PtSi(110)/Si0.5Ge0.5(111) interface with Sb substituted for Ge or Si, incorporated dose: 1.25x10^14 at/cm2
functional: r²SCAN
remark: the Fermi level reaches a band edge; a lone dopant may differ; an idealized interface; this method failed its lab check
change in n-type Schottky barrier height (doped − undoped): -0.07 eV

ZrB2(0001)/GaN(0001) heterojunction with Pt replacing Zr at the interface, incorporated dose: 2.85x10^14 at/cm2
functional: r²SCAN
remark: carriers limit the shift; a lone dopant may differ; an idealized interface; this method failed its lab check on Si and Ge
change in n-type Schottky barrier height (doped − undoped): -0.47 eV

Ga_Ge substitutional impurity at the NiGe(001)∥Ge(001) interface, incorporated dose: 1.03x10^14 at/cm2
functional: HSE06
remark: the Fermi level reaches a band edge; a coarse k-mesh; an idealized interface; the same calculation in r2SCAN failed its lab check
change in n-type Schottky barrier height (doped − undoped): -0.03 eV

nitrogen atom replacing carbon at the interface between Ti(0001) and the 4H-SiC(0001) substrate, incorporated dose: 0.76x10^14 at/cm2
functional: r²SCAN
remark: carriers limit the shift; an idealized interface; this method failed its lab check on Si and Ge
change in n-type Schottky barrier height (doped − undoped): -0.08 eV

N_Ge substitutional impurity at the NiGe(001)∥Ge(001) interface, incorporated dose: 1.03x10^14 at/cm2
functional: r²SCAN
remark: another sort of site lies lower; the Fermi level reaches a band edge; an idealized interface; this method failed its lab check
change in n-type Schottky barrier height (doped − undoped): -0.08 eV

substitutional Zn on the Ga/In site at the TiN(001)/In0.5Ga0.5As(001) interface, incorporated dose: 1.44x10^14 at/cm2
functional: r²SCAN
remark: the Fermi level reaches a band edge; includes band bending; an idealized interface; this method failed its lab check on Si and Ge
change in n-type Schottky barrier height (doped − undoped): 0.65 eV

TiN(001)/In0.5Ga0.5As(001) heterojunction with Se replacing As at the interface, incorporated dose: 1.44x10^14 at/cm2
functional: HSE06
remark: the Fermi level reaches a band edge; a coarse k-mesh; an idealized interface; the same calculation in r2SCAN failed its lab check on Si and Ge
change in n-type Schottky barrier height (doped − undoped): 0.23 eV

copper interstitial at the NiGe(001)/Ge(001) interface, incorporated dose: 1.03x10^14 at/cm2
functional: r²SCAN
remark: another sort of site lies lower; the Fermi level reaches a band edge; an idealized interface; this method failed its lab check
change in n-type Schottky barrier height (doped − undoped): -0.02 eV

In substituting for Si at the C49-TiSi2(021)/Si(110) interface, incorporated dose: 1.19x10^14 at/cm2
functional: r²SCAN
remark: a lone dopant may differ; an idealized interface; this method failed its lab check
change in n-type Schottky barrier height (doped − undoped): -0.11 eV

Sc impurity at the Ni site of the NiSi(001)/Si(001) heterointerface, incorporated dose: 0.56x10^14 at/cm2
functional: r²SCAN
remark: another sort of site lies lower; a nearly equal site gives another shift; an idealized interface; this method failed its lab check
change in n-type Schottky barrier height (doped − undoped): -0.11 eV

palladium contact on GaAs, Pd(001)/GaAs(001), with beryllium on the gallium site at the interface, incorporated dose: 1.56x10^14 at/cm2
functional: r²SCAN
remark: a nearly equal site gives another shift; a lone dopant may differ; an idealized interface; this method failed its lab check on Si and Ge
change in n-type Schottky barrier height (doped − undoped): -0.02 eV

P in place of Si at the interface of NiSi(212) on Si(001), 0.56×10¹⁴ per cm²
functional: r²SCAN
remark: a nearly equal site gives another shift; an idealized interface; this method failed its lab check
change in n-type Schottky barrier height (doped − undoped): -0.04 eV

Al-doped ZrSi2(010)/Si(001) interface (Al on Si site), incorporated dose: 1.69x10^14 at/cm2
functional: r²SCAN
remark: an idealized interface; this method failed its lab check
change in n-type Schottky barrier height (doped − undoped): 0.05 eV

Bi in place of Si at the interface of MoSi2(110) on Si(001), 1.12×10¹⁴ per cm²
functional: r²SCAN
remark: a nearly equal site gives another shift; an idealized interface; this method failed its lab check
change in n-type Schottky barrier height (doped − undoped): -0.09 eV

As-doped WSi2(110)/Si(111) interface (As on Si site), incorporated dose: 0.49x10^14 at/cm2
functional: r²SCAN
remark: an idealized interface; this method failed its lab check
change in n-type Schottky barrier height (doped − undoped): -0.12 eV

Si→As substitution at the CoSi2/Si(111) interface (type A), incorporated dose: 1.95x10^14 at/cm2
functional: r²SCAN
remark: an idealized interface; this method failed its lab check
change in n-type Schottky barrier height (doped − undoped): -0.14 eV

4H-SiC(0001) contacted by Ti(0001), with chlorine in an interstitial site at the interface, incorporated dose: 0.76x10^14 at/cm2
functional: r²SCAN
remark: an idealized interface; this method failed its lab check on Si and Ge
change in n-type Schottky barrier height (doped − undoped): 0.00 eV

H as an interstitial at the interface of Ti5Si3(0001) on Si(111), 0.49×10¹⁴ per cm²
functional: r²SCAN
remark: an idealized interface; this method failed its lab check
change in n-type Schottky barrier height (doped − undoped): -0.01 eV

Ge in place of Ga at the interface of ErAs(001) on GaAs(001), ending in As, 1.56×10¹⁴ per cm²
functional: HSE06
remark: the Fermi level reaches a band edge; a coarse k-mesh; a lone dopant may differ; an idealized interface; the same calculation in r2SCAN failed its lab check on Si and Ge
change in n-type Schottky barrier height (doped − undoped): -0.56 eV

Pd_Co at the B-type CoSi2(111)/Si(111) interface, incorporated dose: 0.65x10^14 at/cm2
functional: r²SCAN
remark: an idealized interface; this method failed its lab check
change in n-type Schottky barrier height (doped − undoped): -0.04 eV

H interstitial at the MoSi2(110)/Si(111) interface, incorporated dose: 1.95x10^14 at/cm2
functional: HSE06
remark: an idealized interface; the same calculation in r2SCAN failed its lab check
change in n-type Schottky barrier height (doped − undoped): -0.24 eV

Si-site P at the interface of TiSi2(311) (C54 structure) with silicon (111), incorporated dose: 1.3x10^14 at/cm2
functional: HSE06
remark: an idealized interface; the same calculation in r2SCAN failed its lab check
change in n-type Schottky barrier height (doped − undoped): -0.06 eV

palladium contact on GaN, Pd(001)/GaN(0001), with beryllium on the gallium site at the interface, incorporated dose: 1.42x10^14 at/cm2
functional: r²SCAN
remark: a lone dopant may differ; an idealized interface; this method failed its lab check on Si and Ge
change in n-type Schottky barrier height (doped − undoped): -0.05 eV

molybdenum substitution for cobalt at the CoSi2(001)/Si(001) interface with half an atomic plane of Co, incorporated dose: 1.69x10^14 at/cm2
functional: HSE06
remark: another sort of site lies lower; a lone dopant may differ; an idealized interface; the same calculation in r2SCAN failed its lab check
change in n-type Schottky barrier height (doped − undoped): -0.20 eV